Simulation summary

DFT-r2SCAN run on TaCr2Mo8 intermetallic (space group C2/m, #12), on the lattice of TaW2Mo8 finished: nearest-neighbor distance averaged over all atoms = 2.687 Å, avg. NN distance at the Cr site (8 neighbors) = 2.716 Å
DFT-r2SCAN run on SbAl3N4 (space group Cm, #8) finished: mean radius of the first coordination shell around the aluminum site = 1.844 Å
TM run on OsRuFe2P4 (osmium ruthenium iron phosphide) (space group Pm, #6) (remark: doubtful: it includes the strain energy of another functional's geometry) finished: formation energy = -0.54 eV atom⁻¹
PET-OMat-S (machine-learned potential) run on Mn2Fe2Al7 (space group C2/m) (remark: without LO-TO splitting) finished: highest Γ-point phonon frequency = 449 1/cm
DFT-r2SCAN run on Mg3VNi4 (space group R-3m) finished: mass density = 5.661 g/cm3, nearest-neighbor distance averaged over all atoms = 2.471 Å, unit cell dimension a = 4.210 Å, length of lattice vector c = 20.56 Å, avg. NN distance at the Ni site (14 neighbors) = 2.751 Å
AM05 run on Cu12Ga3Ge (copper gallium germanide) (space group Fmm2, #42) finished: density of electronic states g(E) within roughly 0.4 eV on either side of the Fermi level = 0.296 states/eV per atom
rVV10 run on Al3InS4F4 (space group P3m1, #156) finished: single-crystal elastic constant C13 = 26.25 GPa, single-crystal elastic constant C33 = 32.58 GPa, single-crystal elastic constant C44 = 11.95 GPa, νH = 0.309
DFT-r2SCAN run on Y2In3GaN6 (space group P4mm), at 5 GPa finished: unit cell dimension a = 3.321 Å, length of lattice vector c = 13.77 Å, mass density = 7.391 g/cm3, nearest-neighbor distance averaged over all atoms = 2.228 Å, avg. NN distance at the In site (6 neighbors) = 2.337 Å